First-principles data

Crystal & Space group & System & Method & Remark & Result \\
\hline
adlayer of Me-amd on Sc/Si-terminated ScSi(010) (axes c < a < b) & - & 1.16 nm² cell, Me-amd: N,N'-dimethylacetamidinate & rev-vdW-DF2 & a forced packing, past saturation & WF at 4.3 per nm² 2.42 eV; mean Bader charge per adsorbate at 4.3 per nm² -0.72 e \\
an adlayer of atomic F on Al/Ni-terminated NiAl(110) & - & 0.94 nm² cell & rev-vdW-DF2 & - & WF at 1.1 per nm² 5.39 eV; mean Bader charge per adsorbate at 1.1 per nm² -0.88 e \\
nickel monosilicide (NiSi) & #62 & free-standing [010] NW (diameter 1.65 nm), 60 atoms per unit cell, composition Ni30Si30 & PBEsol on rescaled r2SCAN geometries & this method missed its lab check on elements' work functions; partly reconstructed from the ideal cut & WF 4.63 eV \\
CH3O on Rh(111) & - & surface cell area 1.01 nm² & rev-vdW-DF2 & - & WF at 1.0 per nm² 4.82 eV; mean Bader charge per adsorbate at 1.0 per nm² -0.40 e; WF at 3.0 per nm² 3.93 eV; mean Bader charge per adsorbate at 3.0 per nm² -0.44 e; WF at 4.0 per nm² 3.59 eV; mean Bader charge per adsorbate at 4.0 per nm² -0.45 e \\
aluminium (Al) & #225 & suspended (100)-oriented film, 2.99 nm in thickness,, 15 monolayers & RPBE on rescaled r2SCAN geometries & this method missed its lab check on elements' work functions & WF 4.19 eV \\
pseudomorphic V on bare TaC(100) & - & 2 monolayers & r2SCAN+rVV10 & - & workfunction 3.84 eV; minimum first-layer–substrate C distance 1.99 Å; first-layer Bader charge per atom 0.32 e; absolute Hirshfeld spin moment per atom of the top layer 0.99 Bohr magnetons; d-band center of the top layer relative to the Fermi level 0.75 eV \\
an adlayer of atomic Si on Si-terminated MnP-type RhSi(011) (axes b < a < c) & - & 1.58 nm² cell & rev-vdW-DF2 & - & WF at 0.6 per nm² 4.81 eV; mean Bader charge per adsorbate at 0.6 per nm² 0.33 e; WF at 2.5 per nm² 4.70 eV; mean Bader charge per adsorbate at 2.5 per nm² 0.32 e; WF at 7.6 per nm² 4.80 eV; mean Bader charge per adsorbate at 7.6 per nm² 0.20 e \\
Mo3Al & #223 & free-standing [111] NW (diameter 0.6 nm), 16 atoms per unit cell, composition Al4Mo12 & PBEsol on rescaled r2SCAN geometries & this method missed its lab check on elements' work functions & WF 3.89 eV \\
elemental ruthenium (Ru) & #194 & free-standing [10-10] NW (diameter 0.61 nm), 10-atom repeat unit & PBEsol on rescaled r2SCAN geometries & this method missed its lab check on elements' work functions & WF 4.33 eV \\
pseudomorphic Fe/Pd(110) & - & 3 ML & r2SCAN+rVV10 & the slab's magnetism may be an artefact & workfunction 4.07 eV; minimum first-layer–substrate Pd distance 2.58 Å; first-layer Bader charge per atom 0.42 e; absolute Hirshfeld spin moment per atom of the top layer 3.18 Bohr magnetons; d-band center of the top layer relative to the Fermi level -1.36 eV \\
atomic Ir overlayer on the Al-Ir co-terminated (110) face of IrAl & - & surface cell area 1.02 nm² & rev-vdW-DF2 & lies above a mixture of thinner and denser layers in rev-vdW-DF2 & WF at 9.8 per nm² 5.43 eV; mean Bader charge per adsorbate at 9.8 per nm² -0.49 e; WF at 11.7 per nm² 5.48 eV; mean Bader charge per adsorbate at 11.7 per nm² -0.44 e; WF at 13.7 per nm² 5.45 eV; mean Bader charge per adsorbate at 13.7 per nm² -0.43 e \\
CH adsorbed on Si-terminated tetragonal WSi2(112) & - & surface cell area 1.24 nm² & rev-vdW-DF2 & the surface itself rearranges & WF at 4.8 per nm² 4.04 eV; mean Bader charge per adsorbate at 4.8 per nm² -1.79 e; WF at 6.4 per nm² 3.92 eV; mean Bader charge per adsorbate at 6.4 per nm² -1.80 e; WF at 8.0 per nm² 4.00 eV; mean Bader charge per adsorbate at 8.0 per nm² -1.80 e \\